## L12 scandium trialuminide
DFT-PBEsol results
volume: 16.8 Å3/atom

## Au₂Cu₃Zn₃ (space group Pmmm), neutral Au vacancy (V_Au), 32-atom cell
DFT-r2SCAN results
mean outward relaxation of the nearest neighbours around the defect: -0.065 Å
largest displacement magnitude among host-lattice atoms: 0.154 Å